Computed values

* Bi3SbSe6, sheet, +2% uniaxial strain in its plane, at right angles to a shortest lattice vector: rSCAN theoretical Eg 0.86 eV
* Ba6 Na1 Sc1 [P-6m2, no. 187]: DFT (PBE) E_f 0.18 eV atom⁻¹
* Li1 S2 Sb1 [R-3m, no. 166], +1% uniaxial strain along [11-20]: PBEsol+D3 E_strained − E_unstrained 0.569 meV per atom, uniaxial stress (+ tensile, − compressive) 0.916 GPa
* Na2Au2TeSe [P4mm], at 0.5 GPa: DFT (PBEsol) min. optical phonon freq. at Γ (imag. as negative) -66.16 cm^-1
* Al1 C1 Mn1 V1 [P3m1, no. 156], P3m1 order with 33% unlike pairs: DFT (PBE) DOS near EF (about ±0.4 eV) 0.731 states/eV per atom, spin polarisation near the Fermi level 8.27 %, highest spin moment of any atom 1.656 Bohr magnetons, configurational energy (P-6m2 ordering taken as zero) 0.906 meV per atom
* Ge3 S2 Se2 Sn1 [Imm2, no. 44], at 2 GPa: DFT (PBE) volume per atom 22.3 Å^3/atom
* InBAl2Sb4 [Pm]: PBE0 (remark: doubtful: the step to a band edge, which was taken from another method's bands, may not hold here) theoretical Eg 1.30 eV
* CdHgZn2Te4 [I-4]: PET-OMat-S (machine-learned potential) volume per atom 32.9 Å^3/atom
* Ag5 Sn2 Zr1 [Pmm2, no. 25], +2% biaxial strain in the (100) plane: PET-OMAD-S (machine-learned potential) (remark: doubtful: it relaxed to a cell whose proportions differ from the given one's by over 8%) E_strained − E_unstrained 6.119 meV per atom, mean in-plane stress (negative in compression) 2.395 GPa
* Cl1 Y1 [R-3m, no. 166]: vdW-DF-C09 DOS near EF (about ±0.2 eV) 1.545 states/eV per atom, average band velocity magnitude at EF 0.872 10⁵ m/s
* Si3CGe2 [I-4m2]: optB88-vdW (remark: doubtful: it includes the strain energy of another functional's geometry) E_f 0.28 eV atom⁻¹
* Cs1 F2 Na1 [P4/mmm, no. 123]: DFT (PBEsol) (remark: without LO-TO splitting) highest optical phonon frequency at Γ 253 cm^-1